Compound & Symmetry & Case & Theory & Remark & Result \\
\hline
one In atom on free-standing monolayer 1H-MoS2 with two neighbouring empty S columns & - & - & RPBE on r2SCAN+rVV10 geometries & the same calculation in r2SCAN+rVV10 missed its lab check & −ΔE$_{ads}$ at the most stable site, relative to the free atom 2.06 eV; ΔE$_{TS}$ for atom permeation, referenced to the gas-phase atom 1.40 eV; most favorable site energy, adatom on the perfect sheet as reference -1.39 eV; relative energy of the pass-through transition state (zero: adatom on pristine sheet) 2.07 eV \\
one Au atom on suspended single-layer 1H-TaS$_{2}$ with two vertically aligned S vacancies, one per face & - & - & r2SCAN+rVV10 on rev-vdW-DF2 geometries & this method missed its lab check; noisy, as this method makes the sheet falsely magnetic & −ΔE$_{ads}$ at the most stable site, relative to the free atom 4.42 eV; ΔE$_{TS}$ for atom permeation, referenced to the gas-phase atom -3.38 eV; most favorable site energy, adatom on the perfect sheet as reference -2.71 eV; relative energy of the pass-through transition state (zero: adatom on pristine sheet) -1.68 eV \\
one W atom on a free-standing 1H-MoSe$_{2}$ sheet with an O impurity on one Se site of the upper surface & - & - & r2SCAN+rVV10 & this method missed its lab check; a lower state that displaces an atom of the sheet isn't counted & −ΔE$_{ads}$ at the most stable site, relative to the free atom 4.21 eV; energy relative to bulk W at its deepest site 4.15 eV; most favorable site energy, adatom on the perfect sheet as reference -2.62 eV \\
one Cr atom on free-standing monolayer 1H-MoS2 with two neighbouring empty S columns & - & - & RPBE on r2SCAN+rVV10 geometries & the same calculation in r2SCAN+rVV10 missed its lab check & −ΔE$_{ads}$ at the most stable site, relative to the free atom 2.46 eV; ΔE$_{TS}$ for atom permeation, referenced to the gas-phase atom -0.66 eV; most favorable site energy, adatom on the perfect sheet as reference -1.63 eV; relative energy of the pass-through transition state (zero: adatom on pristine sheet) 0.17 eV \\
Cu & Fm-3m & Cl-F pair (Cl on Cu's site and F on Cu's site), 108-site supercell, 2.67 Å apart, on lattice sites 2.53 Å apart, sharing no host neighbours & r2SCAN & this method missed its lab check on indium's pairs in Cu and Ag & E$_{bind}$ (> 0 attractive, < 0 repulsive) 0.825 eV \\
one Cr atom on free-standing pristine monolayer GaS & - & - & RPBE on r2SCAN+rVV10 geometries & the same calculation in r2SCAN+rVV10 missed its lab check & −ΔE$_{ads}$ at the most stable site, relative to the free atom 0.65 eV; ΔE$_{TS}$ for atom permeation, referenced to the gas-phase atom 0.58 eV \\
isolated Al atom on suspended defect-free single-layer 2H-MoS$_{2}$, strained 2% biaxially in tension & - & - & rev-vdW-DF2 on r2SCAN+rVV10 geometries & the same calculation in r2SCAN+rVV10 missed its lab check & −ΔE$_{ads}$ at the most stable site, relative to the free atom 1.80 eV; ΔE$_{TS}$ for atom permeation, referenced to the gas-phase atom 1.29 eV \\
one Rh atom on free-standing pristine graphene, at 6% biaxial tension & - & - & r2SCAN+rVV10 & this method missed its lab check & −ΔE$_{ads}$ at the most stable site, relative to the free atom 2.04 eV; ΔE$_{TS}$ for atom permeation, referenced to the gas-phase atom 1.73 eV; energy relative to bulk Rh at its deepest site 3.75 eV; energy relative to bulk Rh at the transition state for passing through 7.51 eV \\
one Cu atom on free-standing monolayer 1H-WSe2 with two neighbouring empty Se columns & - & - & HSE06+rVV10 on r2SCAN+rVV10 geometries & the same calculation in r2SCAN+rVV10 missed its lab check & −ΔE$_{ads}$ at the most stable site, relative to the free atom 3.18 eV; ΔE$_{TS}$ for atom permeation, referenced to the gas-phase atom -1.95 eV; most favorable site energy, adatom on the perfect sheet as reference -2.27 eV; relative energy of the pass-through transition state (zero: adatom on pristine sheet) -1.03 eV \\
one Au atom on a free-standing 1H-MoTe$_{2}$ sheet with an O impurity on one Te site of the upper surface & - & - & rev-vdW-DF2 on r2SCAN+rVV10 geometries & the same calculation in r2SCAN+rVV10 missed its lab check; a site away from the opening is lower & −ΔE$_{ads}$ at the most stable site, relative to the free atom 1.25 eV; most favorable site energy, adatom on the perfect sheet as reference 0.01 eV \\
one Pd atom on free-standing monolayer 1H-WSe2 with O in place of one Se of the upper face & - & - & r2SCAN+rVV10 & this method missed its lab check & −ΔE$_{ads}$ at the most stable site, relative to the free atom 2.27 eV; ΔE$_{TS}$ for atom permeation, referenced to the gas-phase atom 1.36 eV; energy relative to bulk Pd at its deepest site 2.17 eV; energy relative to bulk Pd at the transition state for passing through 5.79 eV; most favorable site energy, adatom on the perfect sheet as reference -0.01 eV; relative energy of the pass-through transition state (zero: adatom on pristine sheet) 3.61 eV \\
one Ir atom on free-standing graphene with a divacancy whose 4 rim atoms are each terminated by one H & - & - & r2SCAN+rVV10 & this method missed its lab check; a lower state that displaces an atom of the sheet isn't counted & −ΔE$_{ads}$ at the most stable site, relative to the free atom 3.97 eV; energy relative to bulk Ir at its deepest site 3.61 eV; most favorable site energy, adatom on the perfect sheet as reference -2.78 eV \\